{"compound": "Y2C3", "space_group": "I-43d", "method": "DFT-r2SCAN", "mass per unit volume [g/cm³]": 5.07, "decomposition energy (negative if stable) [meV/atom]": 70, "cohesive energy [eV/atom]": 6.61, "density of states at the Fermi level [per eV per atom]": 0.24, "experimental value": "density = 5.09 g/cm³ (Pu2C3 type, X-ray density; prepared at 70 kbar, 1300 C, X-ray diffraction)"}
{"compound": "NbMoAl6", "space_group": "Cmmm, #65", "method": "DFT-r2SCAN", "cell volume per atom [Å³/atom]": 15}
{"compound": "LiPr2SbO6", "space_group": "P21/c", "system": "(011) surface, another cut", "method": "DFT-r2SCAN", "remark": "perhaps lowered by a distortion", "surface energy γ [J/m2]": 1.3}
{"compound": "BiSbO3(SeO4)", "space_group": "P-3, #147", "method": "r2SCAN+rVV10", "magnetization M [μB per atom]": 0.0}
{"compound": "CaMn6Sn6", "space_group": "P6/mmm, #191", "method": "DFT-r2SCAN", "cell volume per atom [Å³/atom]": 20}
{"compound": "ZrTi2GeSi5", "space_group": "Cmcm", "system": "(010) surface", "method": "DFT-r2SCAN", "remark": "on (010), next to Ge", "energy of dissociatively adsorbed H2 with adjacent fragments, using the r²SCAN functional [eV]": -0.15}
{"compound": "NaPtGa2", "space_group": "Pnma, #62", "method": "r2SCAN+rVV10", "G [GPa]": 34, "elastic modulus [GPa]": 91}
{"compound": "Cs2Zr9Ru12Al5Sb2", "space_group": "P-4m2, #115", "method": "DFT-r2SCAN", "surface energy of the most stable facet and termination [J/m2]": 0.06, "Φ (lowest-energy face, lowest-energy termination) [eV]": 1.86}
{"compound": "CrCo7As24", "space_group": "R-3", "method": "DFT-r2SCAN", "formation energy from the elements [eV/atom]": -0.3}
{"compound": "AlCr2VO6", "space_group": "R3, #146", "method": "DFT-HSE06", "computed minimum direct energy gap [eV]": 3.13}
{"compound": "LaNiGa", "space_group": "P4/nmm", "system": "(001) surface, no spin", "method": "DFT-PBEsol", "surface energy γ [J/m2]": 0.5}
{"compound": "Zn2Al3Sb3Te2", "space_group": "Cmc21, #36", "method": "r2SCAN+rVV10", "formation energy from the elements [eV/atom]": -0.3}
{"compound": "Ti3O3N2", "space_group": "C2/m, #12", "method": "DFT-HSE06", "computed minimum direct energy gap [eV]": 2.86, "mass per unit volume [g/cm³]": 4.05, "decomposition energy (negative if stable) [meV/atom]": 0}
{"compound": "KAg3GaTa3O12", "space_group": "P21/m", "method": "DFT-PBEsol", "remark": "the magnetic order is undecided", "max. atomic moment [μ_B]": 0.35, "Js [T]": 0.10, "abs((N_↑ − N_↓)/(N_↑ + N_↓)) at EF [%]": 88, "E(lowest non-FM order) − E(FM) [meV per magnetic atom]": 0.0}
{"compound": "Li3Ag2Sc3In2O10", "space_group": "P-3m1, #164", "method": "a fit to the RPA's screening (on r2SCAN's bands)", "screening parameter μ [Å⁻¹]": 1.39}
{"compound": "Ti6Ru7Be", "space_group": "R-3, #148", "method": "DFT-r2SCAN", "magnetization M [μB per atom]": 0.0}
{"compound": "Cr2B", "space_group": "I4/mcm", "system": "interstitial H", "method": "DFT-r2SCAN", "single-atom hydrogen binding energy in the host [eV]": -0.25, "volume change on inserting one H atom [Å^3]": 2.3, "net cell magnetic moment change ΔM for one added H atom [μ_B]": 0.00}
{"compound": "InAlSe2", "space_group": "C2/c", "method": "r2SCAN+rVV10", "mass per unit volume [g/cm³]": 4.47, "decomposition energy (negative if stable) [meV/atom]": 74, "cohesive energy [eV/atom]": 3.70}
{"compound": "TlPr23As8O48 (10-1)", "space_group": "P1, #1", "method": "DFT-r2SCAN", "surface energy γ [J/m2]": 0.7}
{"compound": "MgHf4Nb6Sn4C8", "space_group": "P2/m, #10", "system": "compare: mixture", "method": "RPBE", "GGA-RPBE energy gap [eV]": 0.00}
{"compound": "PtAg3", "space_group": "Pm-3m, #221", "method": "DFT-r2SCAN", "mass per unit volume [g/cm³]": 12.95, "decomposition energy (negative if stable) [meV/atom]": 27, "cohesive energy [eV/atom]": 3.59, "density of states at the Fermi level [per eV per atom]": 0.30}
{"compound": "Ir2SiO6", "space_group": "Cmmm, #65", "method": "DFT-HSE06", "magnetization M [μB per atom]": 0.1}
{"compound": "Fe3Al2CO2", "space_group": "P-3m1", "method": "DFT-r2SCAN", "formation energy from the elements [eV/atom]": -0.9}
{"compound": "Mn8TiSi15O40", "space_group": "P-1, #2", "method": "r2SCAN+U", "remark": "the magnetic order is undecided", "magnetization M [μB per atom]": 0.0}